Task: estimate the revTPSS result for Ba3GaO [Pm-3m, no. 221] (remark: doubtful: it includes the strain energy of another functional's geometry).
Answer: E_f -1.18 eV/atom

Q: What does DFT-PBEsol give for V3W5 [Im-3m, no. 229] (ε_biax = +0.75% in the (110) plane)?
A: The min. optical phonon freq. at Γ (imag. as negative) is 147.9 cm⁻¹.

Q: What does MVS give for Co4NiPtGa6 [I4/mmm]?
A: The average DOS within approximately ±0.4 eV of the Fermi level is 0.423 states/eV per atom.

Task: estimate the vdW-DF3-opt2 result for Ge3Si [Pmma, no. 51] (ε_biax = -3% in the (010) plane).
Answer: cell volume per atom 21.3 A^3/atom

Q: What does DFT-r2SCAN give for CsRbAuSb [P21/m]?
A: The min. optical phonon freq. at Γ (imag. as negative) is 24.98 cm⁻¹.

Task: estimate the DFT-HSE06 result for As2BaCa2OSr [I4mm, no. 107].
Answer: cell volume per atom 25.8 A^3/atom

Task: estimate the PET-OMat-S (machine-learned potential) result for Au5Si [P-62m].
Answer: elastic stiffness c11 145.1 GPa, elastic stiffness c12 145.2 GPa, elastic stiffness c13 116.2 GPa, elastic stiffness c33 138.3 GPa and elastic stiffness c44 -17.66 GPa

Task: estimate the DFT-r2SCAN result for Al2GaLu2N5 [R-3m, no. 166] (-3.6% [1-100] uniaxial strain, lateral dimensions fixed).
Answer: min. optical phonon freq. at Γ (imag. as negative) 62.88 cm⁻¹, orientationally averaged electronic relative permittivity εr,∞ 7.090 and directionally averaged long-wavelength refractive index 2.663

Q: What does rVV10 give for NaCl-type cadmium(II) sulfide (ε_biax = +0.5% in the (110) plane)?
A: The min. optical phonon freq. at Γ (imag. as negative) is 113.0 cm⁻¹.

Task: estimate the r2SCAN+rVV10 result for BaCoMnP2 [I-4m2, no. 119].
Answer: computed band gap Eg 0.00 eV

Task: estimate the PET-OMAD-S (machine-learned potential) result for AlCTa3 [Cmcm, no. 63].
Answer: min. optical phonon freq. at Γ (imag. as negative) 85.00 cm⁻¹

Task: estimate the PET-OMat-S (machine-learned potential) result for Co2La2O3S2 [I4/mmm, no. 139] (remark: not the ground state).
Answer: incompressibility 81 GPa